Calculated properties

Task: estimate the r2SCAN result for BiCu16Hg8Si7Te31I(111) (#8) (remark: may be polar).
Answer: surface energy 0.29 J/m²

Task: estimate the r2SCAN+rVV10 result for CsRbAuTl2In4 (I4mm).
Answer: volume 32.0 Å³ per atom

Q: What does r2SCAN give for Ti3GaGe2Sb2Te (P-4m2)?
A: The volume is 19.1 Å³ per atom.

Q: What does r2SCAN+rVV10 give for Hg23Se3 (#156)?
A: The energy of formation is 0.00 eV per atom.